First-principles data

| crystal | system | theory | remark | ¹⁷O quadrupolar coupling constant C_Q [MHz] |
|---|---|---|---|---|
| InGaZnO$_{4}$ in a low-density amorphous state at 5.24 g/cm³ | O atom (bonded to 1 In and 2 Zn at 1.90 to 2.05 Å), defect-free, quenched sample 2 | HSE06 on r²SCAN geometries | such values missed their lab check; a learned potential made the glass; the sign means little, as η is near 1 | -5.06 |